First-principles data

DFT (r2SCAN) predicts that Np1 O6 Y1 Zn1 in P-31c has a Np 5f orbital occupancy per atom of 3.5, a band center ε_5f − E_VBM of occupied Np states of -2.13 eV, an O 2p orbital occupancy per atom of 4.7 and a band center ε_2p − E_VBM of occupied O states of -2.22 eV.

DFT (r2SCAN) predicts that Nb1 Pt12 Sn3 in P4/mmm has a Nb 4d orbital occupancy per atom of 4.0, a normalized first moment of the occupied Nb 4d projected density of states about E_F of -4.46 eV, a Pt 5d orbital occupancy per atom of 9.0, a normalized first moment of the occupied Pt 5d projected density of states about E_F of -3.91 eV, a Sn 5s orbital occupancy per atom of 1.4 and a normalized first moment of the occupied Sn 5s projected density of states about E_F of -8.71 eV.

DFT (r2SCAN) gives As1 Ni6 Sn1 in P4/mmm a Ni 3d orbital occupancy per atom of 8.9, a normalized first moment of the occupied Ni 3d projected density of states about E_F of -2.08 eV, a Sn 5s orbital occupancy per atom of 1.5, a normalized first moment of the occupied Sn 5s projected density of states about E_F of -8.93 eV, a Sn 5p orbital occupancy per atom of 2.9 and a normalized first moment of the occupied Sn 5p projected density of states about E_F of -4.87 eV.

DFT (r2SCAN) predicts that Nb3 Pd1 Rh4 in Pmma has a Nb 4d orbital occupancy per atom of 4.1, a normalized first moment of the occupied Nb 4d projected density of states about E_F of -2.63 eV, a Rh 4d orbital occupancy per atom of 8.2, a normalized first moment of the occupied Rh 4d projected density of states about E_F of -2.89 eV, a Pd 4d orbital occupancy per atom of 9.1 and a normalized first moment of the occupied Pd 4d projected density of states about E_F of -3.67 eV.